DFT results

clean m-HfO₂(001), surface O atom (bonded to 2 Hf, and to Zr of the adsorbate; 0.2 Å above the adsorbate-free surface's top heavy atom) beside intact adsorbed ZrCl4, coverage 0.95 × 10¹⁴ cm⁻² by r²SCAN+rVV10 (remark: the surface is metastable, as it has a lower form; partly dissociated, with a bond stretched by over 18%; a bond of the surface opens) => shortest bond length O-Hf 2.08 Å, longest bond length O-Hf 2.13 Å, bond length O-Zr (to the adsorbate) 2.00 Å